KTl6VO6 in #166 was studied in PBE+U, where its net spin moment equals 0.00 μ_B/atom.